Calculated properties

rev-vdW-DF2 predicts that LiNCO (space group Pm) has a formation energy of -0.32 eV/atom.
MACE-MPA-0 (machine-learned potential) gives Ta$_{3}$Nb$_{5}$N$_{8}$ (space group P3m1) a formation energy of -1.09 eV/atom.
PBEsol predicts that Hf$_{2}$V$_{2}$C$_{3}$ (space group C2/m) has a formation energy of -0.78 eV/atom.
r2SCAN predicts that TaNb$_{3}$Pt$_{8}$ (space group Immm) has a formation energy of -0.76 eV/atom.
PBEsol predicts that CuAlSnSe$_{4}$ (space group I$\bar{4}$) has a formation energy of -0.48 eV/atom.
mBEEF predicts that Ti2TaMn3 (space group P4/mmm) (remark: doubtful: it includes the strain energy of another functional's geometry) has a formation energy of -0.12 eV/atom.
HSE06 predicts that Mo$_{2}$CoAl$_{3}$ (space group R$\bar{3}$m) (remark: doubtful: it includes the strain energy of another functional's geometry) has a formation energy of -0.25 eV/atom.
PBEsol+D3(BJ) gives AgSb$_{2}$F$_{12}$ (space group P$\bar{1}$) (remark: doubtful: it includes the strain energy of another functional's geometry) a formation energy of -2.01 eV/atom.
vdW-DF2 gives HfIr$_{6}$Sn (space group P4/mmm) (remark: doubtful: it includes the strain energy of another functional's geometry) a formation energy of -0.17 eV/atom.
PET-OMAD-S (machine-learned potential) gives Au$_{7}$Ge (space group Fm$\bar{3}$m) a formation energy of 0.04 eV/atom.
r2SCAN predicts that Al2Ge2O7 (space group P43212) has a formation energy of -2.30 eV/atom.
PBEsol gives Cu$_{6}$Si$_{2}$O$_{7}$ (space group C2/m) a formation energy of -1.20 eV/atom.
PBEsol predicts that La$_{2}$Zn$_{3}$Hg$_{5}$ (space group C2) has a formation energy of -0.35 eV/atom.
AM05 predicts that Ti$_{3}$Mo$_{2}$C$_{2}$N$_{3}$ (space group R3m) (remark: doubtful: it includes the strain energy of another functional's geometry) has a formation energy of -0.92 eV/atom.
MS-PBEl gives Pd$_{3}$Pt$_{3}$Al$_{8}$ (space group P2/m) (remark: doubtful: it includes the strain energy of another functional's geometry) a formation energy of -0.78 eV/atom.
SOGGA gives V$_{3}$Cr$_{4}$Si (space group Pmmm) (remark: doubtful: it includes the strain energy of another functional's geometry) a formation energy of -0.20 eV/atom.